Computed values

Co substituting for Al at the Σ5 (210)[001] symmetric tilt grain boundary in CsCl-type NiAl, substituting on the most compressed Al site, one solute atom per 0.73 nm² by r2SCAN (remark: not checked against measurements) -> solute binding energy relative to a substitutional site in bulk NiAl, negative if bound -0.11 eV